Computed values

Crystal; Symmetry; Method; Result; lab value
tetragonal Mn2YGe2; I4/mmm; DFT (r2SCAN); "μ0M 0.00 T; absolute spin polarisation at the Fermi level 0.00 %"; -
half-Heusler SnPtMn; -; DFT (r2SCAN); "μ0M 0.77 T; absolute spin polarisation at the Fermi level 26 %; min(E_non-FM) − EFM 8 meV per magnetic atom"; saturation moment per atom = 1.14 μB (C1b)